Simulation summary

SnPbGeSiO8 (Pmmm); PBE (remark: doubtful: it includes the strain energy of another functional's geometry); enthalpy of mixing ΔH_mix from the Pmmm end members Sn2GeSiO8 and Pb2GeSiO8: -8.646 meV atom⁻¹